| crystal | symmetry | functional | result | experimental value |
|---|---|---|---|---|
| Ti2GaN MAX phase | - | r2SCAN | density 5.78 g/cm³; energy above competing phases -41 meV/atom; cohesive energy 5.57 eV/atom; states at Fermi level 0.41 per eV per atom | density 5.75 g/cm³ (hexagonal, calculated from lattice parameters) |
| In3Se | R-3m | r2SCAN+rVV10 | density 6.73 g/cm³; energy above competing phases 50 meV/atom; cohesive energy 2.94 eV/atom; states at Fermi level 0.35 per eV per atom | - |
| NaCaHgBi | F-43m | r2SCAN+rVV10 | density 7.15 g/cm³; energy above competing phases -23 meV/atom; cohesive energy 2.33 eV/atom | - |
| TiP2O6S | Fdd2 | r2SCAN+rVV10 | density 2.75 g/cm³; energy above competing phases 107 meV/atom; cohesive energy 5.54 eV/atom | - |
| Cd2AsI | I-42d | r2SCAN+rVV10 | density 5.32 g/cm³; energy above competing phases 21 meV/atom; cohesive energy 2.14 eV/atom | - |
| AgBe2BTe4 | I-42m | r2SCAN | density 5.73 g/cm³; energy above competing phases 109 meV/atom; cohesive energy 3.36 eV/atom | - |
| Nb2V4O9 | Pbcn | r2SCAN+U | density 5.31 g/cm³; energy above competing phases 6 meV/atom | - |
| ZnSnSbP | Cc | r2SCAN+rVV10 | density 5.31 g/cm³; energy above competing phases 24 meV/atom; cohesive energy 3.02 eV/atom | - |
| V2B3 | Cmcm | r2SCAN | density 5.42 g/cm³; energy above competing phases 2 meV/atom; cohesive energy 6.43 eV/atom; states at Fermi level 0.39 per eV per atom | - |
| Fe2ZnAl3 | C2 | r2SCAN | density 5.36 g/cm³; energy above competing phases 103 meV/atom; cohesive energy 3.70 eV/atom; states at Fermi level 0.44 per eV per atom | - |
| ZnIn2SnO6 | R3 | r2SCAN | density 7.02 g/cm³; energy above competing phases 40 meV/atom; cohesive energy 4.43 eV/atom | - |
| ZnSi4C3N2 | I-4m2 | r2SCAN | density 3.90 g/cm³; cohesive energy 5.77 eV/atom | - |
| SiO(SeO3) | P2_1/c | r2SCAN+rVV10 | density 3.37 g/cm³; energy above competing phases 73 meV/atom; cohesive energy 4.96 eV/atom | - |
| Li2IrH3 | Immm | PBEsol | density 7.43 g/cm³; energy above competing phases 69 meV/atom; states at Fermi level 0.13 per eV per atom | - |
| Pt3Zn2Te | I4/mmm | r2SCAN+rVV10 | density 13.82 g/cm³; energy above competing phases 82 meV/atom; cohesive energy 4.50 eV/atom; states at Fermi level 0.39 per eV per atom | - |
| DyCuZnGa2 | I4mm | PBEsol | density 8.43 g/cm³; states at Fermi level 0.40 per eV per atom | - |